First-principles data

Ge3Si2C (P3m1); MACE-MPA-0 (machine-learned potential); shear modulus (Hill average) 34.39 GPa; Young's modulus (Hill average) 90.78 GPa; elastic constant C11 124.3 GPa; elastic constant C12 56.75 GPa; elastic constant C13 57.08 GPa; elastic constant C33 174.0 GPa
NaCoCl3 (Cmcm, No. 63); MACE-MPA-0 (machine-learned potential); shear modulus (Hill average) 17.98 GPa; Young's modulus (Hill average) 46.47 GPa
InGaAlAs3 (P3m1, No. 156); GGA-PBEsol; shear modulus (Hill average) 34.97 GPa; Young's modulus (Hill average) 88.86 GPa; elastic constant C11 116.0 GPa; elastic constant C12 40.15 GPa; elastic constant C13 34.79 GPa
BiSbI (Cm, No. 8); PET-OMAD-S+D3(BJ) (machine-learned potential) (remark: doubtful: the cell is unstable against strain in DFT); shear modulus (Hill average) 15.72 GPa; Young's modulus (Hill average) 40.91 GPa
2H-GaP; GGA-PBEsol; shear modulus (Hill average) 49.50 GPa; Young's modulus (Hill average) 124.8 GPa; elastic constant C11 159.1 GPa; elastic constant C12 57.64 GPa; elastic constant C13 40.68 GPa [experiment: GaP (F-43m): shear modulus = 56.5 GPa, Young's modulus = 142 GPa]
SiC (Fm-3m, No. 225), same cell size and shape as GeC; PET-OMAD-S (machine-learned potential); shear modulus (Hill average) 107.5 GPa; Young's modulus (Hill average) 226.0 GPa; elastic constant C11 130.0 GPa; elastic constant C12 60.95 GPa; elastic constant C44 218.9 GPa; Poisson's ratio (Hill average) 0.051 [experiment: SiC (6H, P63mc): Young's modulus = 447 GPa (aggregate average); SiC (phase not stated): shear modulus = 183 GPa (ceramic, pressureless sintered, density 3163 kg/m3); unstrained SiC (α, P63mc): Poisson's ratio = 0.19 (ceramic)]
PbTiBr6 (P312); SevenNet-l3i5+D3(BJ) (machine-learned potential); shear modulus (Hill average) 3.74 GPa; Young's modulus (Hill average) 10.19 GPa; elastic constant C11 20.99 GPa; elastic constant C12 12.81 GPa; elastic constant C13 5.52 GPa; elastic constant C33 21.67 GPa
HfWN2 (P-6m2); PET-OMat-S (machine-learned potential); shear modulus (Hill average) 190.2 GPa; Young's modulus (Hill average) 472.8 GPa; elastic constant C11 561.0 GPa; elastic constant C12 146.6 GPa; elastic constant C13 185.6 GPa; elastic constant C33 609.0 GPa
Sr6PbSnO2 (P4/mmm); MACE-MPA-0+D3(BJ) (machine-learned potential); shear modulus (Hill average) 38.61 GPa; Young's modulus (Hill average) 91.61 GPa; elastic constant C11 93.02 GPa; elastic constant C12 26.43 GPa; elastic constant C13 26.56 GPa; elastic constant C33 93.04 GPa
RuCoNi2 (C2/m, No. 12); SevenNet-l3i5 (machine-learned potential); shear modulus (Hill average) 93.47 GPa; Young's modulus (Hill average) 249.5 GPa; Poisson's ratio (Hill average) 0.335; longitudinal speed of sound in a polycrystal 6.159 km/s; transverse speed of sound in a polycrystal 3.070 km/s; elastic Debye temperature 452.9 K
VCoSi (F-43m); PET-OMat-S (machine-learned potential); shear modulus (Hill average) 95.72 GPa; Young's modulus (Hill average) 245.9 GPa; elastic constant C11 315.0 GPa; elastic constant C12 128.0 GPa; elastic constant C44 97.23 GPa
ReFePtNi (Pmmm); SevenNet-l3i5 (machine-learned potential) (remark: not the ground state; doubtful: it relaxed to a cell whose proportions differ from the given one's by over 8%); shear modulus (Hill average) 73.47 GPa; Young's modulus (Hill average) 199.8 GPa; Poisson's ratio (Hill average) 0.359; longitudinal speed of sound in a polycrystal 4.606 km/s; transverse speed of sound in a polycrystal 2.157 km/s; elastic Debye temperature 307.2 K
Co2Pd2GeSi3 (Pm); SevenNet-l3i5 (machine-learned potential); shear modulus (Hill average) 39.80 GPa; Young's modulus (Hill average) 110.2 GPa
MgHg4Se5 (I-4m2, No. 119); GGA-PBEsol; shear modulus (Hill average) 14.17 GPa; Young's modulus (Hill average) 38.85 GPa; elastic constant C11 75.64 GPa; elastic constant C12 32.31 GPa; elastic constant C13 44.94 GPa; elastic constant C33 58.18 GPa
NaCrO2 (C2/m, No. 12); r²SCAN; shear modulus (Hill average) 91.50 GPa; Young's modulus (Hill average) 224.6 GPa; largest spin moment on one atom 2.418 μB; Poisson's ratio (Hill average) 0.227; longitudinal speed of sound in a polycrystal 7.682 km/s; transverse speed of sound in a polycrystal 4.565 km/s
AgBi2 (P21/m, No. 11); MACE-MPA-0 (machine-learned potential); shear modulus (Hill average) 9.38 GPa; Young's modulus (Hill average) 26.34 GPa; highest zone-centre vibration of the computed cell 101.0 cm⁻¹; Poisson's ratio (Hill average) 0.404; longitudinal speed of sound in a polycrystal 2.426 km/s; transverse speed of sound in a polycrystal 0.975 km/s
Ca3SnSe4 (Pmmm, No. 47); MACE-MPA-0 (machine-learned potential); shear modulus (Hill average) 27.83 GPa; Young's modulus (Hill average) 69.56 GPa; Poisson's ratio (Hill average) 0.250; longitudinal speed of sound in a polycrystal 4.435 km/s; transverse speed of sound in a polycrystal 2.562 km/s; elastic Debye temperature 281.7 K
CuAu-ordered GaAlN2; PET-MAD-S 1.6 (machine-learned potential); shear modulus (Hill average) 121.4 GPa; Young's modulus (Hill average) 302.5 GPa; elastic constant C11 400.2 GPa; elastic constant C12 43.20 GPa; elastic constant C13 151.5 GPa; elastic constant C33 291.5 GPa
NiAgAl2 (R3m); PET-OMat-S (machine-learned potential); shear modulus (Hill average) 39.26 GPa; Young's modulus (Hill average) 104.6 GPa; elastic constant C11 146.9 GPa; elastic constant C12 85.75 GPa; elastic constant C13 69.28 GPa; elastic constant C33 196.3 GPa
CoZnO2 (Cm, No. 8); PET-OMat-S (machine-learned potential); shear modulus (Hill average) 39.35 GPa; Young's modulus (Hill average) 107.0 GPa; Poisson's ratio (Hill average) 0.359; longitudinal speed of sound in a polycrystal 5.834 km/s; transverse speed of sound in a polycrystal 2.735 km/s; elastic Debye temperature 396.7 K
YIn2N3 (P-3m1); PET-OMAD-S (machine-learned potential); shear modulus (Hill average) 87.59 GPa; Young's modulus (Hill average) 222.4 GPa; elastic constant C11 303.7 GPa; elastic constant C12 108.0 GPa; elastic constant C13 87.38 GPa; elastic constant C33 278.3 GPa
MgB2TiO6 (R-3, No. 148); MACE-MPA-0 (machine-learned potential); shear modulus (Hill average) 85.51 GPa; Young's modulus (Hill average) 215.2 GPa; elastic constant C11 335.0 GPa; elastic constant C12 102.9 GPa; elastic constant C13 68.53 GPa; elastic constant C33 221.4 GPa
MnCdC2O6 (R-3, No. 148), same cell size and shape as MnFeC2O6; PET-OMat-S (machine-learned potential); shear modulus (Hill average) 44.64 GPa; Young's modulus (Hill average) 121.0 GPa; elastic constant C11 243.8 GPa; elastic constant C12 124.4 GPa; elastic constant C13 111.3 GPa; elastic constant C33 140.4 GPa
wurtzite InP (P63mc, No. 186); GFN1-xTB (tight binding); shear modulus (Hill average) 25.63 GPa; Young's modulus (Hill average) 68.27 GPa; energy relative to the zinc blende structure 12.57 meV/atom [experiment: InP (F-43m): shear modulus = 34 GPa, Young's modulus = 89 GPa]